Sr3Sc4O9 (R3)
functional: DFT-r2SCAN
computed band gap: 4.09 eV

Nb24As17S10 (Cm)
functional: DFT-r2SCAN
density: 7.01 g/cm³
energy above competing phases: 33 meV/atom
cohesive energy: 5.50 eV/atom
states at Fermi level: 0.21 per eV per atom

BaRhPdInSn (P4/nmm)
functional: DFT-r2SCAN
energy of formation: -0.63 eV/atom

Ti5V7Ge8C8 (P-3m1)
functional: DFT-r2SCAN
bulk modulus: 180 GPa

(001) KTh2ONF4 surface (I-4m2)
functional: r2SCAN+rVV10
remark: may be polar
surface energy: 1.44 J/m2

kusachiite (copper bismuthate)
functional: DFT-HSE06
computed least direct gap: 3.32 eV
density: 8.45 g/cm³
energy above competing phases: -26 meV/atom
measured: density = 8.5 g/cm³ (kusachiite)

Ti16N19 (Fmmm)
functional: DFT-r2SCAN
volume: 10.8 Å³/atom

TlZr2AsSe2 (P-6m2), (0001) surface
functional: r2SCAN+rVV10
surface energy: 0.39 J/m2

ScRh2Hg2 (Cmmm), no spin
functional: DFT-r2SCAN
computed band gap: 0.00 eV

MgTiV4O9 (P-3), (01-11) surface
functional: DFT-r2SCAN
work function: 3.61 eV

Ca3(PO4)2 (R-3m)
functional: HSEsol
net moment: 0.00 μB/atom

MoO3 (Cc)
functional: DD-r2SCANH with spin-orbit coupling
excess of the least direct gap over the band gap by DD-r2SCANH: 0.17 eV

(21-31) phenakite-type Be2GeO4 surface
functional: DFT-r2SCAN
surface energy: 1.33 J/m2

(130) Zr3AlO surface (Cmcm)
functional: RPBE
adsorption energy of H by RPBE: -1.13 eV

RbCuHfSeS2 (Cmcm)
functional: DFT-r2SCAN
shear modulus: 18 GPa
Young's modulus: 47 GPa

YZnGaGe (P-3m1)
functional: DFT-r2SCAN
computed band gap: 0.00 eV

cesium hydrogen selenide (Pnna)
functional: DFT-HSE06
volume: 29.6 Å³/atom

LaLuS3 (Pnma)
functional: r2SCAN+rVV10
volume: 24.0 Å³/atom

Rb10K9In(N3)20 (P1)
functional: r2SCAN+rVV10
density: 2.66 g/cm³
energy above competing phases: 27 meV/atom
cohesive energy: 4.04 eV/atom

Sb4B3N3 (P321)
functional: DFT-r2SCAN
energy above competing phases: 37 meV/atom

BeSiP2 (R32)
functional: DFT-HSE06
computed least direct gap: 1.40 eV
density: 1.99 g/cm³
energy above competing phases: 248 meV/atom

(111) Rh2ZnTe surface (Fm-3m)
functional: r2SCAN+rVV10
surface energy: 0.73 J/m2

GaAl3Sb4 (Pmn21)
functional: r2SCAN+rVV10
bulk modulus: 57 GPa

Si12AsN15 (P3)
functional: DFT-HSE06
volume: 10.8 Å³/atom